Simulation summary

With r2SCAN+rVV10, harmonic, we obtain for chalcopyrite zinc tin arsenide [I-42d, tetragonal] (element: Sn) a lowest zone-centre optical mode frequency calculated with r2SCAN (negative if imaginary) of 64 cm⁻¹, a max. phonon frequency at q = 0 (r2SCAN, without NAC) of 241 cm⁻¹, a min. cell-doubling phonon freq. (r2SCAN, imaginary as negative) of 49 cm⁻¹, a softest unstable phonon frequency calculated with the r2SCAN functional (negative, or 0 if there is none) of 0 cm⁻¹, a maximum phonon energy ħω_max (r²SCAN) of 243 cm⁻¹ and a mode-averaged phonon frequency ω_avg from the r2SCAN meta-GGA of 159 cm⁻¹.
Calculations on tetragonal LiN [P4/mbm, tetragonal] with r2SCAN, harmonic yield a lowest zone-centre optical mode frequency calculated with r2SCAN (negative if imaginary) of 128 cm⁻¹, a max. phonon frequency at q = 0 (r2SCAN, without NAC) of 1559 cm⁻¹, a min. cell-doubling phonon freq. (r2SCAN, imaginary as negative) of -125 cm⁻¹, a softest unstable phonon frequency calculated with the r2SCAN functional (negative, or 0 if there is none) of -125 cm⁻¹ and a maximum phonon energy ħω_max (r²SCAN) of 1559 cm⁻¹.